{"compound": "molecularly adsorbed cyclohexa-1,3-diene on rhodium (111)", "system": "chd: 1,3-cyclohexadiene", "method": "r2SCAN+rVV10//rev-vdW-DF2", "remark": "the same calculation in rev-vdW-DF2 missed its lab check; the slab's lower magnetic state isn't used", "E_ad (negative = bound) [eV]": -2.81, "reaction energy of formation from gaseous CH₄ and gaseous H₂ [eV]": 4.59}